r2SCAN+rVV10 run on CaSr4O5 (310) surface (No. 87) finished: γ_surf = 0.78 J/m²
r2SCAN+rVV10 run on AlHg2CuTe4 (103) surface (No. 82) finished: γ_surf = 0.45 J/m²
GGA-PBEsol run on La4GeSe3 (105) surface (No. 139) finished: γ_surf = 0.86 J/m²
r²SCAN run on Be2AgTi2 (221) surface (No. 127) finished: γ_surf = 2.34 J/m²
r²SCAN run on Ru3Ta (221) surface (No. 221) finished: γ_surf = 2.78 J/m²
r²SCAN run on In2Ru (101) surface (No. 123) finished: γ_surf = 1.21 J/m²
r²SCAN run on Sn5Zn2Cd3Cu10S20 (11-4) surface (No. 5) (remark: may be polar) finished: γ_surf = 0.54 J/m²
r2SCAN+rVV10 run on NbS2 (0001) surface (No. 194) finished: γ_surf = 0.22 J/m²
r²SCAN run on AlIr3Pr2 (01-15) surface (No. 166) finished: γ_surf = 1.55 J/m²
r²SCAN run on Au2Ba3 (10-11) surface (No. 148) finished: γ_surf = 0.38 J/m²
r²SCAN run on Rh5BaP2 (001) surface (No. 71) finished: γ_surf = 1.44 J/m²
r²SCAN run on Mn3Mo3B8 (112) surface (No. 25) finished: γ_surf = 2.03 J/m²
r²SCAN run on AlCu3S4 (102) surface (No. 121) finished: γ_surf = 0.60 J/m²
r²SCAN run on Al2Th2C3 (031) surface (No. 58) finished: γ_surf = 1.21 J/m²
r²SCAN run on TiCu3Se4 (110) surface (No. 215) finished: γ_surf = 0.44 J/m²
r²SCAN run on VSc16Mg7O32 (211) surface (No. 215) (remark: may be polar) finished: γ_surf = 1.63 J/m²
r2SCAN+rVV10 run on Pd4La3 (3-2-12) surface (No. 148) finished: γ_surf = 1.19 J/m²
r2SCAN+rVV10 run on CdWN2 (P63mc), (0001) surface finished: γ_surf = 1.17 J/m²
r²SCAN run on Zr3Mn4Si4 (Immm), (121) surface finished: γ_surf = 1.71 J/m²
r2SCAN+rVV10 run on Zr2Ca3O7 (001) surface (No. 63) finished: γ_surf = 1.32 J/m²
r2SCAN+U run on Mn2TeO6 (210) surface (No. 136) finished: γ_surf = 0.95 J/m²
r²SCAN run on Co2MoTa3 (021) surface (No. 42), NSP calculation finished: γ_surf = 3.12 J/m²
r²SCAN run on RuCa2O4 (010) surface (No. 61) finished: γ_surf = 1.17 J/m²
r²SCAN run on Ga4Ca (112) surface (No. 139) finished: γ_surf = 0.61 J/m²